aqueous reaction of H₃PO₄ with Ti(OH)₃-NH₂ (a model cluster for the oxidised surface of titanium nitride) that breaks the Ti–N bond, microsolvated by 3 extra waters, 1 mol/L etchant, metal binds the entering ligand first; r2SCAN-D4/SMD//B3LYP-D4 (remark: this method missed its lab check; includes the metal's uptake of water; the metal may hold too few waters); Gibbs energy of the product complex relative to the separated reactants (25 °C) -64.3 kJ/mol
elementary step NbBr₃* + * → NbBr₂* + Br* on NbSi₂(101̄2) with Si termination; optB88-vdW//rev-vdW-DF2 (remark: this method puts whole depositions too far uphill; the surface itself rearranges); reaction energy (each species adsorbed separately) -0.11 eV
polar Pca2₁ phase of ZrO₂ with 18.8 cat.% Sb and compensating vacancies on 4.69% of O sites, zero stress, one Zr₂₆Sb₆O₆₁ special quasirandom structure (SQS); r2SCAN; mean static permittivity (at fixed strain) 27.6; static permittivity along the long axis a (at fixed strain) 24.2; static permittivity along b (at fixed strain) 29.4; static permittivity along the polar axis c (at fixed strain) 29.4
transition state of the gas-phase reaction Hf(CH3)2Cp2 + SiF(OSiH3)3 → Hf(CH3)Cp2F + Si(CH3)(OSiH3)3, singlet path; second reactant: a molecular model of a fluoride; surface modeled: silica; ωB97X-D3(BJ); Si-C distance (forming bond) 2.46 Å; Si-C Mayer bond order (forming bond) 0.35